the association complex formed by Ga(CH3)3 and AlI3 in the gas phase before they exchange ligands to yield Ga(CH3)2I and Al(CH3)I2 (S = 0) was studied in ωB97M-V//ωB97X-D3(BJ) (remark: not checked against measurements), where its H − H(separated reactants) at 298 K equals -40.9 kJ mol⁻¹. A surface Zn atom (bonded to 3 O, and to Cl of the adsorbate; 1.3 Å below the adsorbate-free surface's top heavy atom) beside reacted AlMe2Cl (split into C2H6Al (on O) and Cl (on Zn)) on hydroxylated wurtzite ZnO(0001), with 5.6 bridging OH per nm² (coverage 0.92 per nm²) was studied in r²SCAN ΔSCF on r²SCAN+rVV10 geometries (remark: its lab check passed, but had no case like this; the slab has an unscreened polarization field; other products may be lower), where its screening component of the substrate-referenced zinc 2p3/2 binding-energy shift equals 0.11 eV. The etch step (*N)2(*NH)Si(OH) + HF(g) → (*N)2(*NH)SiF + H2O(g) (HF replacing OH, with a neighbouring group of the surface as the proton's relay) on β-Si3N4(0001) with 6.0 × 10¹⁴ OH/cm² and 6.0 × 10¹⁴ NH/cm² (A_cell = 1.50 nm²) was studied in HSE06-D3(BJ)//r²SCAN+rVV10 with a ωB97M-V cluster correction (remark: r2SCAN+rVV10 missed its lab check on barriers; a higher saddle may lie on the way; the saddle covers only a later part of the step; the saddle covers only part of the step; the surface is metastable, as it has a lower form), where its E(TS) − E(adsorbed products) equals 2.16 eV. an antiparallel HfS2 homobilayer with the stacking sequence AbC AcB (stacking order: bottom → top, anions: uppercase) was studied in r²SCAN+rVV10, where its spacing of the atomic planes bounding the van der Waals gap equals 3.093 Å, its interlayer C-mode frequency (rigid-layer approximation) equals 13.4 cm^-1 and its LB mode frequency (rigid-layer approximation) equals 30.7 cm^-1.